The reaction O-H* + RuCpEt(CO)2 → O-Ru(C5H5)(CO)2* + C2H6 (RuCpEt(CO)2 = dicarbonyl(cyclopentadienyl)(ethyl)ruthenium) at a full inhibitor layer of (dimethylamino)trimethylsilane (bound by SiMe3(NMe2) + H* → SiC3H9* + C2H7N; 2.8 per nm²) on amorphous SiO2 with 4.1 OH/nm² (10 Pa gas pressure, 1.45 nm² cell) was studied in transition-state theory on HSE06-D3(BJ)//r2SCAN+rVV10 (remark: not checked against measurements; from a constrained structure, not a true saddle; one patch of a glass that a learned potential made; the final products' energy is unknown; the slab has a lower form; with estimated vibrations), where its log₁₀ of the net reaction rate per surface site (s⁻¹) at 150 °C, side reactions ignored equals -41.7, its log₁₀ of the net reaction rate per surface site (s⁻¹) at 250 °C, side reactions ignored equals -34.0 and its log₁₀ of the net reaction rate per surface site (s⁻¹) at 350 °C, side reactions ignored equals -28.7.

The reaction HfI4 → HfI3* + I* at a full inhibitor layer of ethanol (bound by EtOH → C2H5O* + ½ H2; 6.7 per nm²), less one molecule per cell, on clean W(110) (10 Pa gas pressure, 1.48 nm² cell) was studied in transition-state theory on optB88-vdW//r2SCAN+rVV10 (remark: not checked against measurements; a lower path may exist; from a constrained structure, not a true saddle; the inhibitors move aside, over an unknown barrier; the product can fall back, so it assumes a further step that takes 1 s; the reference layer relaxed to a lower form; the top may be a constrained point on the way into the layer; with estimated vibrations), where its log₁₀ of the net reaction rate per surface site (s⁻¹) at 150 °C, side reactions ignored equals -16.1, its log₁₀ of the net reaction rate per surface site (s⁻¹) at 250 °C, side reactions ignored equals -15.7 and its log₁₀ of the net reaction rate per surface site (s⁻¹) at 350 °C, side reactions ignored equals -15.5.

The reaction SiMe3(NHSiMe3) → hmds* + H* (by N-H scission, with the H going to the surface's N; SiMe3(NHSiMe3) = hexamethyldisilazane) on clean TiN(100) (10 Pa gas pressure, 1.16 nm² cell) was studied in transition-state theory on optB88-vdW//r2SCAN+rVV10 (remark: r2SCAN+rVV10 missed its lab check on sticking probabilities; the product can fall back, so it assumes a further step that takes 1 s; with estimated vibrations), where its log₁₀ of the net reaction rate per surface site (s⁻¹) at 150 °C, side reactions ignored equals -10.1, its log₁₀ of the net reaction rate per surface site (s⁻¹) at 250 °C, side reactions ignored equals -10.8, its log₁₀ of the net reaction rate per surface site (s⁻¹) at 350 °C, side reactions ignored equals -11.2 and its log₁₀ of the net reaction rate per surface site (s⁻¹) at 450 °C, side reactions ignored equals -11.5.

Within transition-state theory on r2SCAN+rVV10, the reaction Ru(EtCp)2 → C14H17Ru* + H* (by C-H scission, on the surface's metal atoms; Ru(EtCp)2 = bis(ethylcyclopentadienyl)ruthenium) on 0.25 ML O(hcp)/Ru(0001) in the (2×2) phase (10 Pa gas pressure, 1.01 nm² cell) (remark: this method missed its lab check on sticking probabilities; assumes that the H is carried off; crowded by its periodic images) is found to have a log₁₀ of the net reaction rate per surface site (s⁻¹) at 150 °C, side reactions ignored of 4.2, a log₁₀ of the net reaction rate per surface site (s⁻¹) at 250 °C, side reactions ignored of 4.1, a log₁₀ of the net reaction rate per surface site (s⁻¹) at 350 °C, side reactions ignored of 4.1 and a log₁₀ of the net reaction rate per surface site (s⁻¹) at 450 °C, side reactions ignored of 4.1.

The reaction N-H* + MoO2Cl2 → N-MoO2Cl* + HCl at a full inhibitor layer of dichlorodimethylsilane (bound by SiMe2Cl2 + H* → SiC2H6Cl* + HCl; 2.6 per nm²), less one molecule per cell, on amorphous Si3N4 with 4.3 NH2 and 4.3 NH per nm² (1.16 nm² cell, gas at 10 Pa) was studied in transition-state theory on r2SCAN+rVV10 (remark: not checked against measurements; from a constrained structure, not a true saddle; its edge-sharing tetrahedra may be unusually reactive; one patch of a glass that a learned potential made; the products lie above the transition state; the slab has a lower form; with estimated vibrations), where its log₁₀ of the net reaction rate per surface site (s⁻¹) at 250 °C, side reactions ignored equals 0.0, its log₁₀ of the net reaction rate per surface site (s⁻¹) at 400 °C, side reactions ignored equals 0.4 and its log₁₀ of the net reaction rate per surface site (s⁻¹) at 550 °C, side reactions ignored equals 0.6.